According to r2SCAN ΔSCF on HSE06 geometries, an Al atom (bonded to 1 F at 1.74 Å and 4 O at 1.82 to 1.89 Å; bonded to the added F; 2.4 Å into the amorphous Al2O3 from the interface) at an As dangling bond (backed by two Ga and one In) with added F (charge 0; 0.3 Å into the amorphous Al2O3 from the interface) in a stack of Al2O3-covered In0.5Ga0.5As(110) (remark: atoms' shifts narrowly missed their lab check; one small model of the interface; the alloy is an ordered stand-in; the passivant doesn't stay bonded at the defect; the defect has rebonded away from its first site; the frozen core made Al's shifts 12% off in test molecules) has a core-level Al 2p binding-energy shift (relative to the same atom without the defect) of -0.47 eV. At the transition-state theory on HSE06-D3(BJ)//r2SCAN+rVV10 level, the reaction NH3(g) + C2H5* → NH2* + C2H6(g) (exchange with a surface group; the molecule's H atom bonds to the surface group's C atom, and the rest of the molecule stays on the surface) at a surface Ga atom on otherwise hydrogen-covered GaN(0001) surface (H on three top atoms in four, a neighbouring Ga bears H, 1.05 nm² cell) (remark: not checked against measurements; the barrier may be largely the molecule's release from another site) shows a log10 of the rate of crossing the barrier in s⁻¹ (from the gas at 1 Torr, per free site, 700 °C) of 3.8, a log10 of the rate of crossing the barrier in s⁻¹ (from the gas at 1 Torr, per free site, 900 °C) of 3.6, a log10 of the rate of crossing the barrier in s⁻¹ (from the gas at 1 Torr, per free site, 1100 °C) of 3.5, a log10 of the rate constant of crossing the barrier in s⁻¹ (from the adsorbed state, 700 °C) of 4.9, a log10 of the rate constant of crossing the barrier in s⁻¹ (from the adsorbed state, 900 °C) of 6.2 and a log10 of the rate constant of crossing the barrier in s⁻¹ (from the adsorbed state, 1100 °C) of 7.2. At the r2SCAN+rVV10 level, a C atom (in C5H12CuSi; bonded to 3 H and Si; one of 3 alike) of the adsorbed product of the step O-H* + Cu(hfac)(vtms) → O-Cu(vtms)* + Hhfac (vtms = vinyltrimethylsilane) on hydroxylated (-111) surface of monoclinic HfO2 with 2.3 terminal and 2.3 bridging OH groups per nm² (coverage 0.76 per nm²) (remark: the product may have lower forms) shows a bond length C-H of 1.09 Å, a bond length C-Si of 1.87 Å and a height above the adsorbate-free surface's top heavy atom of 4.3 Å. At the PBEsol on r2SCAN geometries level, germanium substituting for carbon in hexagonal Ta2AlC (space group P6_3/mmc) (remark: not checked against measurements) shows a solution energy (against bulk Ge and diamond) of 4.87 eV.